Calculated properties

| Crystal | Symmetry | Method | Remark | Mixing enthalpy with respect to R-3m TeSe2 and R-3m WSe2 [meV/atom] |
|---|---|---|---|---|
| WTeSe4 | P2/m, monoclinic | r2SCAN+rVV10 | doubtful: the cell and its end members may not have kept one structure | 79.28 |